Computed values

(01-12)-oriented B4BiCr3O12 surface (R32), outermost layer O, subsurface CrBO (out of BiCrB2O2), O and O, from the bulk band edges by DFT-HSE06 → EA 2.6 eV
BaZnOS (Cmcm), (100) surface, ending in BaZnOS over BaZnOS, from the bulk band edges by DFT-r2SCAN → EA 1.8 eV
(100)-oriented Cl5CoCs3 surface (I4/mcm), outermost layer Cs, subsurface 2 Cl, from the bulk band edges by r²SCAN+U+rVV10 → EA 2.5 eV
(012)-oriented BiF3N2 surface (P21/m), outermost layer Bi, subsurface NF, from the bulk band edges by DFT-HSE06 → EA 1.8 eV
(130)-oriented C10H8N6Se2Zn surface (Cmce), outermost layer H, subsurface HSe, 2 C (out of C4H2N), N, C, CH (out of C4H2N), H, N, Zn, HSe, C3HN (out of C4H2N), N, C, N, C3H2N (out of C4H2N), Se (out of HSe), H, N, Zn, N and HSe, from the bulk band edges by DFT-HSE06 → EA 3.3 eV
(10-11)-oriented CdCl2-type I2Ni surface (R-3m), outermost layer I, subsurface Ni, from the bulk band edges by r²SCAN+U+rVV10 → EA 4.8 eV
(100)-oriented Cu2O8Sr5 surface (I4/mmm), outermost layer SrCu2O4, subsurface Sr2O2, from the bulk band edges by DFT-r2SCAN → EA 4.4 eV
(10-11)-oriented HfO6Sr4 surface (R-3c), outermost layer Sr, subsurface O, from the bulk band edges by DFT-r2SCAN → EA 0.1 eV
(100)-oriented MnSeO4·5H2O surface (P-1), outermost layer O, subsurface H and SeO2H2, from the bulk band edges by r²SCAN+U+rVV10 → EA 3.9 eV
(01-12)-oriented Cu2Mn3NiO8 surface (R-3m), outermost layer Cu, subsurface Mn2O4, from the bulk band edges by DFT-r2SCAN → EA 4.6 eV
(011)-oriented B2Ni3O6 surface (Pnnm), outermost layer O, subsurface NiO, from the bulk band edges by DFT-HSE06 → EA 2.0 eV
(102)-oriented Gd2S3-type O3Y2 surface, outermost layer Y, subsurface O, O, Y and 2 O, from the bulk band edges by DFT-HSE06 → EA 1.1 eV [experiment: O3Y2 (Ia-3): electron affinity 1.84 eV]
(31-1)-oriented KOTl surface (C2/m), outermost layer KOTl, subsurface KOTl, from the bulk band edges by DFT-HSE06 → EA 1.8 eV
AuSb2F12 (P-1), (001) surface, ending in F over F and SbF, from the bulk band edges by r²SCAN+rVV10 → EA 8.0 eV
(10-12)-oriented BaCa2Se3 surface (P-3m1), outermost layer BaCa2Se3, subsurface BaCa2Se3, from the bulk band edges by DFT-HSE06 → EA 2.3 eV
UO2(OH)2 (Cmce), (001) surface, ending in OH over O, from the bulk band edges by r²SCAN+rVV10 → EA 5.2 eV
(111)-oriented InLa3Te6 surface (Cmc21), outermost layer Te, subsurface In, from the bulk band edges by r²SCAN+rVV10 → EA 3.9 eV
(10-1)-oriented HO2Y surface (P21/m), outermost layer H, subsurface O, from the bulk band edges by DFT-HSE06 → EA 0.7 eV
(100)-oriented NiO6V2 surface (C2/c), outermost layer 2 O, subsurface V and O, from the bulk band edges by DFT-HSE06 → EA 6.1 eV
(001)-oriented Hf3O8Sn surface (P2), outermost layer 2 O, subsurface HfSn, from the bulk band edges by DFT-HSE06 → EA 2.9 eV
(111)-oriented Cu3Se4V surface (P-43m), outermost layer 3 Cu, subsurface Se, from the bulk band edges by DFT-HSE06 → EA 4.7 eV
(210)-oriented HfOS surface (P213), outermost layer O, subsurface OS, from the bulk band edges by DFT-HSE06 → EA 3.3 eV
(010)-oriented B3La2Na3O9 surface (Amm2), outermost layer LaB, subsurface O, from the bulk band edges by DFT-HSE06 → EA -0.7 eV
(100)-oriented orthorhombic NiSe2 surface, outermost layer half a layer of Ni, subsurface Se, from the bulk band edges by DFT-r2SCAN → EA 4.7 eV